First-principles data

| crystal | space group | case | theory | remark | E_f [eV] |
|---|---|---|---|---|---|
| MnS | R-3m | neutral manganese vacancy, manganese-rich, 28 atoms/cell | r2SCAN | doubtful: it includes the strain energy of another functional's geometry | 2.49 |
| ZrSSe | - | neutral selenium vacancy (site 2 of 3) in a sheet, relative to the pure elements, supercell of 24 atoms | PBE | doubtful | 2.48 |
| Al3InN4 | P3m1 | neutral indium vacancy, relative to the pure elements, supercell of 32 atoms | MACE-MPA-0 (machine-learned potential) | - | 4.53 |
| MgZnGe2O6 | R3 | neutral Mg-on-Ge antisite (site 2 of 2), 40-atom cell, from the pure elements | MACE-MPA-0 (machine-learned potential) | - | 1.02 |
| Zr3HfO8 | P-42m | neutral zirconium vacancy (site 1 of 2), relative to the pure elements, supercell of 24 atoms | LDA | doubtful: it includes the strain energy of another functional's geometry | 17.59 |
| rocksalt LiCl | - | neutral lithium vacancy, lithium-rich, 32 atoms/cell | PBEsol | - | 4.84 |
| NiRu | R-3m | neutral boron interstitial, nickel-rich, 32 atoms/cell | SevenNet-0 (machine-learned potential) | - | -0.47 |
| Al4Ga4P3As5 | Pm | neutral aluminum vacancy (site 4 of 4), relative to the pure elements, supercell of 32 atoms | r2SCAN | doubtful: it includes the strain energy of another functional's geometry | 4.90 |
| rhombohedral MoB2 | - | neutral nitrogen interstitial, molybdenum-rich, 24 atoms/cell | PBE | - | 3.25 |
| AlGaAs2 | Cm | neutral antisite aluminum on the gallium sublattice (site 2 of 4), relative to the pure elements, supercell of 32 atoms | PET-MAD-S 1.6 (machine-learned potential) | - | -0.35 |
| 2H delafossite GaCuO2 | - | neutral antisite gallium on the copper sublattice, relative to the pure elements, supercell of 32 atoms | PBEsol | - | 0.16 |
| Hf2S3Se | P3m1 | neutral selenium vacancy, relative to the pure elements, supercell of 24 atoms | PBE+D3(BJ) | - | 3.72 |